Calculated properties

Calculations on the homogeneous gas-phase silylation step CoCl2 + SiHCl3 → Co(SiCl3)Cl + HCl with r2SCAN-D4//ωB97X-D3(BJ) (remark: not checked against measurements; a ground state's spin is unsure) yield an enthalpy of reaction at 298 K of 139.5 kJ/mol.
With ωB97M-V//ωB97X-D3(BJ), we obtain for the gas-phase abstraction Ta(CH3)3Cl2 + OH → Ta(CH2)(CH3)2Cl2 + H2O (remark: this method missed its lab check on transition metals' reaction enthalpies) an enthalpy of reaction at 298 K of -82.8 kJ/mol, a molar Gibbs energy change on reaction at 100 °C and a pressure of 1 bar of -91.0 kJ/mol, a molar Gibbs energy change on reaction at 200 °C and a pressure of 1 bar of -93.4 kJ/mol, a molar Gibbs energy change on reaction at 300 °C and a pressure of 1 bar of -95.7 kJ/mol and a molar Gibbs energy change on reaction at 400 °C and a pressure of 1 bar of -98.1 kJ/mol.